Computed values

With r²SCAN ΔSCF on r²SCAN+rVV10 geometries, we obtain for a surface Zr atom (bonded to 6 O, and to Cl of the adsorbate; 1.1 Å below the adsorbate-free surface's top heavy atom) beside the adsorbed product of the step O-H* + AlMe2Cl → O-AlMeCl* + CH4 on OH-terminated m-ZrO2(001) (7.5 bridging OH nm⁻²) (adsorbed at a surface density of 0.93 × 10¹⁴ per cm²) (remark: its lab check passed, but had no case like this; the product may have lower forms; less sure for a transition metal in a compound) an EB(Zr 3d5/2) − EB(substrate Zr 3d5/2) of 0.01 eV, an initial-state Zr 3d5/2 chemical shift referenced to the substrate signal of -0.13 eV and a ΔBE_final(Zr 3d5/2) vs. substrate peak of 0.14 eV.
With PBEsol ΔSCF on r²SCAN+rVV10 geometries, we obtain for a Zr atom (in C9H24N3Zr; bonded to 3 N, and to 2 O of the surface) of the adsorbed product of the step O-H* + Zr(NEtMe)4 → O-Zr(NEtMe)3* + HNEtMe on hydroxylated hexagonal La2O3(0001) (10.0 OH/nm²) (adsorbed at a surface density of 0.83 × 10¹⁴ per cm²) (remark: not checked against measurements; one of several forms of this termination; the surface is metastable, as it has a lower form; the product may have lower forms; a little less sure, as it converged slowly; less sure for a transition metal in a compound) a core-level Zr 3d5/2 binding-energy shift (relative to Zr bonded to 4 N in gaseous Zr(NEtMe)4) of -1.16 eV.